First-principles data

HSE06 run on MAX-phase Nb2GaC finished: energy of formation = -0.7 eV per atom
PBEsol run on Cd3Se2Te (space group #44) finished: energy of formation = -0.5 eV per atom
r2SCAN run on KAsS2 (space group #164) finished: energy of formation = -0.6 eV per atom
HSE06 run on TiMoAu (space group #129) finished: energy of formation = -0.3 eV per atom
LDA run on CuSiO3 (space group Pmma) (remark: not the ground state; doubtful: it includes the strain energy of another functional's geometry) finished: energy of formation = -2.0 eV per atom
HSE06 run on Pt10SnGe (space group #2) finished: energy of formation = -0.3 eV per atom
PBEsol run on MgHg4Se2Te3 (space group #119) finished: energy of formation = -0.3 eV per atom
HSE06 run on Nb3Ru (space group Immm) finished: energy of formation = -0.3 eV per atom
LDA run on HfMoSi4C6 (space group #25) (remark: doubtful: it includes the strain energy of another functional's geometry) finished: energy of formation = 0.0 eV per atom
MS-PBEl run on SrAl3Si (space group #107) finished: energy of formation = -0.2 eV per atom
PET-OMat-S (machine-learned potential) run on GaAl2N3 (space group #44) finished: energy of formation = -1.1 eV per atom
r²SCAN+rVV10 run on BiSbSSe2 (space group P3m1) finished: energy of formation = -0.4 eV per atom
PET-OMat-S (machine-learned potential) run on SiC (space group #156) finished: energy of formation = -0.3 eV per atom [experimental value: SiC (phase not stated): formation enthalpy = -15 kcal/mol (298 K)]
vdW-DF run on Cd2Hg5Te7 (space group R3m) (remark: doubtful: it includes the strain energy of another functional's geometry) finished: energy of formation = -0.2 eV per atom
PET-OMAD-S+D3(BJ) (machine-learned potential) run on CsRbLi2HfSe4 (space group #3) finished: energy of formation = -1.3 eV per atom
r²SCAN+rVV10 run on Li2CaSe2 (space group #164) finished: energy of formation = -1.8 eV per atom
HSE06 run on LuAgSeTe (space group #166) finished: energy of formation = -1.2 eV per atom
HSE06 run on Na2SeI4 (space group #139) finished: energy of formation = -0.8 eV per atom
vdW-DF3-opt1 run on Al2NP (space group #156) finished: energy of formation = -0.8 eV per atom
MACE-MPA-0+D3(BJ) (machine-learned potential) run on InSbS3 (space group #36) finished: energy of formation = -0.5 eV per atom
MACE-MPA-0 (machine-learned potential) run on Ta8CoSi3 (space group P422) finished: energy of formation = -0.5 eV per atom
SevenNet-0 (machine-learned potential) run on Mg2La2Ag2SiGe3 (space group #5) finished: energy of formation = -0.6 eV per atom
WC run on CdIn2TeSSe2 (space group #1) (remark: doubtful: it includes the strain energy of another functional's geometry) finished: energy of formation = -0.5 eV per atom
rVV10 run on AlSBr (space group #31) finished: energy of formation = -1.3 eV per atom
HSE06 run on Nb3Si2 (space group #127) finished: energy of formation = -0.8 eV per atom
rev-vdW-DF2 run on Nb2RuAl3 (space group #194) (remark: doubtful: it includes the strain energy of another functional's geometry) finished: energy of formation = -0.5 eV per atom
HSE06 run on CaPtIn2 (space group Cmcm) finished: energy of formation = -0.8 eV per atom
PET-MAD-S 1.6 (machine-learned potential) run on Rb2Ba2BiSb (space group #115) finished: energy of formation = -0.9 eV per atom
PBEsol run on Sn4AsBr5 (space group #12) finished: energy of formation = -0.7 eV per atom
HSE06 run on In2Ga2AsP3 (space group #6) finished: energy of formation = -0.4 eV per atom
r²SCAN+D3(BJ)+SOC run on Hf2ZrSe6 (space group #148) (remark: doubtful: it includes the strain energy of another functional's geometry) finished: energy of formation = -1.6 eV per atom
PET-MAD-S 1.6 (machine-learned potential) run on CuAuZnSiSe4 (space group #82) finished: energy of formation = -0.4 eV per atom